First-principles data

At the SCAN level, CrFCl₂ (Immm, No. 71) ((001)-plane biaxial strain: +2%, cell clamped out of plane) shows a hole mass (harmonic mean over directions) of 2.015 m_e and a largest spin moment on one atom of 2.888 μB.
At the HSE level, delafossite LaCuO₂ (R-3m, No. 166) (ε_biax = +1.5% in the (11-20) plane) (remark: doubtful) shows a hole mass (harmonic mean over directions) of 2.776 m_e.
According to GGA-PBEsol, CsNaZn₃O₄ (Cm, No. 8) has a hole mass (harmonic mean over directions) of 1.133 m_e.
At the rev-vdW-DF2 level, AlGaPbBr₆ (R3, No. 146) shows a hole mass (harmonic mean over directions) of 1.223 m_e.
According to r2SCAN+D3(BJ), C₆H₂I₂N₂O (P2₁2₁2₁, No. 19) has a hole mass (harmonic mean over directions) of 1.988 m_e.
At the rVV10 level, TiPt3S8 (C2/m) shows a hole mass (harmonic mean over directions) of 0.848 m_e.
At the vdW-DF-C09 level, InGaZnO4 (R3m) (remark: doubtful) shows a hole mass (harmonic mean over directions) of 1.090 m_e.
According to MS1, Mn₂P₂O₇ (dimanganese diphosphate) (P2₁/c, No. 14) has a hole mass (harmonic mean over directions) of 1.626 m_e and a largest spin moment on one atom of 4.605 μB.
At the DFT-LDA level, NaLiZnO₂ (P3m1, No. 156) (uniaxially strained by -3.6% along [0001]) shows a hole mass (harmonic mean over directions) of 0.946 m_e, an energy relative to the unstrained cell of 5.351 meV/atom and a uniaxial stress, positive in tension of -4.155 GPa.
According to r2SCAN+D4, C₁₅H₃₀InN₃O₃S₃ (P-1, No. 2) (at p = 1.5 GPa) (remark: doubtful) has a hole mass (harmonic mean over directions) of 5.255 m_e.
According to HSE, Li₂HgSiS₂Se₂ (Fmm2, No. 42) (remark: doubtful) has a hole mass (harmonic mean over directions) of 0.958 m_e.
According to OFR2, Li₃PO₄ (lithium orthophosphate) (I-42m, No. 121) (remark: doubtful) has a hole mass (harmonic mean over directions) of 5.778 m_e.
According to optB88-vdW, AgAuZnSiS₄ (I-4, No. 82) ((001)-plane biaxial strain: +2%, cell clamped out of plane) has a hole mass (harmonic mean over directions) of 1.013 m_e.
At the SCAN+rVV10 level, Na3ClBr2 (P-3m1) shows a hole mass (harmonic mean over directions) of 1.105 m_e.
According to GGA-PBEsol, Rb₂CaMgSb₂ (P-4m2, No. 115) (uniaxially strained by +1% along [001]) (remark: doubtful) has a hole mass (harmonic mean over directions) of 0.807 m_e.
At the r²SCAN level, In4Ga2P3As3 (P3m1) shows a hole mass (harmonic mean over directions) of 0.110 m_e, a shear modulus (Hill average) of 35.57 GPa, a Young's modulus (Hill average) of 90.59 GPa, an elastic constant C11 of 118.7 GPa and an elastic constant C12 of 41.67 GPa.
At the SCC-DFTB+LJ (tight binding) level, C₁₆H₈N₂ (P-1, No. 2) (at p = 2 GPa) (remark: doubtful) shows a hole mass (harmonic mean over directions) of 9.026 m_e.
According to r²SCAN, MgZnS₂ (P3m1, No. 156) has a hole mass (harmonic mean over directions) of 0.550 m_e.
According to LMBJ, Li₂CdSiSe₃Te (Cm, No. 8) has a hole mass (harmonic mean over directions) of 1.191 m_e.
At the PBEsol+D3(BJ) level, C₆H₂₂Br₄N₂Sn (P-1, No. 2) shows a hole mass (harmonic mean over directions) of 2.770 m_e.
According to optB88-vdW, C₂H₈IN (C2/m, No. 12) (at p = 4.5 GPa) (remark: doubtful) has a hole mass (harmonic mean over directions) of 2.101 m_e.
According to r²SCAN, BaSr₂CaS₄ (Cmmm, No. 65) (ε_biax = -1% in the (001) plane) has a hole mass (harmonic mean over directions) of 0.576 m_e, an energy relative to the unstrained cell of 1.938 meV/atom and a mean in-plane stress, positive in tension of -1.072 GPa.
At the r²SCAN level, Sc3SbIn2F14 (Imm2) (at 10 GPa) (remark: doubtful) shows a hole mass (harmonic mean over directions) of 3.576 m_e.
According to r²SCAN, CaSnSeO₆ (P312, No. 149) has a hole mass (harmonic mean over directions) of 3.929 m_e, a shear modulus (Hill average) of 58.00 GPa, a Young's modulus (Hill average) of 148.8 GPa, an elastic constant C11 of 268.1 GPa and an elastic constant C12 of 125.4 GPa.
According to MS0, MgZn₆Te₇ (R3m, No. 160) has a hole mass (harmonic mean over directions) of 0.259 m_e.
According to r²SCAN, Cu2AlBS4 (Aem2) (remark: doubtful) has a hole mass (harmonic mean over directions) of 0.853 m_e.
According to r2SCAN+rVV10, SrGe₂I₆ (C2/m, No. 12) (remark: doubtful: two programs disagree under rev-vdW-DF2) has a hole mass (harmonic mean over directions) of 1.189 m_e.
According to TM, NaSnF₂Br (P2₁/m, No. 11) (remark: doubtful) has a hole mass (harmonic mean over directions) of 1.397 m_e.
According to TASK, C₂H₇NS (Cc, No. 9) (at p = 4.5 GPa) has a hole mass (harmonic mean over directions) of 1.157 m_e.
At the GLLB-SC level, Ga₂F₃ (C2/m, No. 12) (at p = 16 GPa) shows a hole mass (harmonic mean over directions) of 1.050 m_e.
At the r²SCAN level, Y₃ScO₆ (R3, No. 146) (uniaxially strained by +0.8% along [0001]) (remark: doubtful) shows a hole mass (harmonic mean over directions) of 2.525 m_e.
According to DFT-LDA, KGaBr₆ (P1, No. 1) (-3% uniaxial deformation along [001], cell otherwise fixed) (remark: doubtful) has a hole mass (harmonic mean over directions) of 2.556 m_e.